PBEsol predicts that rutile TiO2 (P42/mnm) (-1% biaxial strain in the (001) plane) has a strain normal to the (001) plane of 0.681 %. r2SCAN predicts that LaPbAlTiO6 (P42/mmc) (-2% biaxial strain in the (001) plane) has a strain normal to the (001) plane of 1.756 %. PBE gives Al2AsSb (P-4m2) (+1% biaxial strain in the (001) plane) a strain normal to the (001) plane of -0.949 %. PBEsol gives Cs2HgGeBr6 (P4/mmm) (-2% biaxial strain in the (001) plane) a strain normal to the (001) plane of 1.524 %. r2SCAN predicts that stannite-type CoCu2SiS4 (biaxial ε_∥ = +0.8%, (001) plane) has a strain normal to the (001) plane of -0.941 %. PBE predicts that tetragonal Ti2Sr2Sb2OF2 (I4/mmm) (biaxial ε_∥ = +1.5%, (001) plane) has a strain normal to the (001) plane of -1.653 %. PBE gives tetragonal ordered Mg0.25Zn0.75O (I-42m) (biaxial ε_∥ = -1.5%, (001) plane) a strain normal to the (001) plane of 2.136 %. PBEsol predicts that tetragonal ordered MgSn0.5Si0.5N2 (I-4) (biaxial ε_∥ = +3%, (001) plane) has a strain normal to the (001) plane of -4.510 %. PBEsol predicts that tetragonal GaIn2PAs2 (P-4m2) (biaxial ε_∥ = -1%, (001) plane) has a strain normal to the (001) plane of 1.023 %. PBE+D3(BJ) predicts that tetragonal Bi2Pt (I4/mmm) (biaxial ε_∥ = +2%, (001) plane) has a strain normal to the (001) plane of -2.398 %. PBE gives tetragonal V3C2F (P-4m2) (biaxial ε_∥ = -1.2%, (001) plane) a strain normal to the (001) plane of 0.910 %. r2SCAN gives tetragonal WO3 (P4/ncc) (+3.6% biaxial strain in the (001) plane) a strain normal to the (001) plane of -1.788 %. PBEsol predicts that tetragonal Al2FeLa3O9 (P4/mmm) (biaxial ε_∥ = -3.6%, (001) plane) has a strain normal to the (001) plane of 2.804 %. PBEsol gives tetragonal MnMg4O5 (I4/mmm) (biaxial ε_∥ = -1%, (001) plane) a strain normal to the (001) plane of 0.775 %. PBE predicts that tetragonal TlCuBa2O5 (P4/mmm) (biaxial ε_∥ = +3%, (001) plane) has a strain normal to the (001) plane of -3.016 %. PBEsol gives ZrSiO4 (I41/amd) (+1.5% biaxial strain in the (001) plane) a strain normal to the (001) plane of -0.896 %. PBEsol gives tetragonal ZrFe2Si2 (I4/mmm) (biaxial ε_∥ = +2.4%, (001) plane) a strain normal to the (001) plane of -2.440 %. PBEsol predicts that monoclinic Ga6Se7 (P2_1/m) (biaxial ε_∥ = +1.5%, (001) plane) has a strain normal to the (001) plane of -1.500 %. PBE+D3(BJ) gives monoclinic InPS2Te2 (C2) (biaxial ε_∥ = -1%, (001) plane) a strain normal to the (001) plane of 0.974 %. PBE predicts that La2CrO6 (I-42m) (-1% biaxial strain in the (001) plane) has a strain normal to the (001) plane of 1.071 %. PBE predicts that AgCuNiSn (F-43m) (+1.5% biaxial strain in the (001) plane) (remark: doubtful) has a strain normal to the (001) plane of -2.529 %. PBEsol predicts that tetragonal Ni2BaPAs (I4mm) (biaxial ε_∥ = -0.5%, (001) plane) has a strain normal to the (001) plane of 0.698 %. PBE predicts that tetragonal NbPO5 (P4/nmm) (biaxial ε_∥ = -2%, (001) plane) has a strain normal to the (001) plane of 3.114 %. PBE predicts that Pt3Fe (P4/mmm) (+3.6% biaxial strain in the (001) plane) has a strain normal to the (001) plane of -4.474 %.